First-principles data

crystal & case & method & remark & highest occupied level of the slab's upper half (relative to vacuum) [eV] & lowest unoccupied level of the slab's upper half (relative to vacuum) [eV] \\
\hline
hydroxylated anatase TiO2(001), with 4.7 terminal OH per nm², after replacing 1.6 OH per nm² by Br & 1.28 nm² cell & HSE06//r2SCAN+rVV10 & a rebuilt layer, which a real surface needn't reach & -7.70 & -5.01 \\
(0001) surface of β-Si3N4 carrying 6.0 fluorine atoms and 6.0 NH groups per nm², following HF adsorption to a coverage of 2.7 nm⁻² & lateral cell area of 1.50 nm² & HSE06//r2SCAN+rVV10 & a rebuilt layer, which a real surface needn't reach & -6.89 & -1.16 \\
a rearranged form of fluorinated wurtzite ZnO(10-10), with F, after replacing 3.0 O per nm² by 2 F each & 1.34 nm² cell & r2SCAN+rVV10 & a rebuilt layer, which a real surface needn't reach & -7.80 & -5.82 \\
initially pristine α-quartz SiO2(0001) siloxane surface in which 7.0 oxygen atoms per nm² have each been exchanged for 2 Cl & lateral cell area of 1.44 nm² & r2SCAN+rVV10 & a rebuilt layer, which a real surface needn't reach & -8.28 & -1.69 \\
rearranged form of bare β-Ga2O3(010), after replacing 5.1 O per nm² by S & lateral cell area of 1.37 nm² & HSE06//r2SCAN+rVV10 & - & -7.36 & -3.95 \\
hydroxylated monoclinic ZrO2(-111), with 4.5 bridging OH per nm², after replacing 3.0 OH per nm² by Cl & lateral cell area of 1.33 nm² & r2SCAN+rVV10 & - & -7.19 & -3.20 \\
restructured amorphous InGaZnO4 surface bearing OH groups following uptake of 3.4 HF per nm² & lateral cell area of 1.16 nm² & r2SCAN+rVV10 & a rebuilt layer, which a real surface needn't reach; one patch of a glass that a learned potential made & -7.00 & -4.70 \\
initially clean m-HfO2(-111) after O → 2 Cl exchange at 6.9 O sites per nm² & lateral cell area of 1.31 nm² & HSE06//r2SCAN+rVV10 & a rebuilt layer, which a real surface needn't reach & -8.91 & -4.32 \\
initially clean AlN(10-10) with 6.5 adsorbed HBr molecules per nm² & lateral cell area of 0.93 nm² & HSE06//r2SCAN+rVV10 & - & -6.67 & -2.68 \\
hydroxylated bixbyite In2O3(111), with 3.4 bridging OH per nm², after replacing 3.4 OH per nm² by Br & 1.78 nm² cell & HSE06//r2SCAN+rVV10 & - & -8.05 & -5.21 \\
structurally rearranged OH-functionalized amorphous Al2O3 surface following OH-to-F ligand exchange at 3.6 nm⁻² & lateral cell area of 1.11 nm² & HSE06//r2SCAN+rVV10 & a rebuilt layer, which a real surface needn't reach; one patch of a glass that a learned potential made & -7.92 & -1.86 \\
Si(111):Cl with one Cl on every top-layer Si atom, plus 6.9 adsorbed Cl per nm² & lateral cell area of 1.15 nm² & r2SCAN+rVV10 & a rebuilt layer, which a real surface needn't reach; this method missed its lab check on level shifts & -6.20 & -4.92 \\
hydroxylated rutile SnO2(110), with 4.7 terminal OH and 4.7 bridging OH per nm², after replacing 2.3 OH per nm² by Cl & lateral cell area of 1.29 nm² & r2SCAN+rVV10 & sensitive to the slab's thickness & -7.57 & -5.72 \\
GaN(0001), with OH on three in four of the top Ga atoms and H2O on the rest, after replacing 5.7 OH per nm² by Br & 1.05 nm² cell & r2SCAN+rVV10 & a rebuilt layer, which a real surface needn't reach; the polar slab has an unscreened field; the starting surface has a lower form & -6.87 & -3.77 \\
Si0.5Ge0.5(100), with OH on each dimer's Si and H on its Ge, on alternate sides of the row, after replacing 3.3 OH per nm² by F & lateral cell area of 1.23 nm² & HSE06//r2SCAN+rVV10 & one random arrangement of the alloy; r2SCAN+rVV10 missed its lab check on level shifts & -5.97 & -4.25 \\